Simulation summary

kyanite (Al2SiO5) (space group P-1), +3% uniaxial strain along [001] | r2SCAN | reciprocal of the direction-averaged inverse hole effective mass: 2.382 m_0 | uniaxial stress (+ tensile, − compressive): 9.246 GPa
CaCdPF (space group P4/nmm) | revPBE+SOC (remark: doubtful) | reciprocal of the direction-averaged inverse hole effective mass: 0.435 m_0
NaHNb2O6 (space group R3) | PBEsol | reciprocal of the direction-averaged inverse hole effective mass: 2.605 m_0
InBN2 (space group R3m) | PBE | reciprocal of the direction-averaged inverse hole effective mass: 0.346 m_0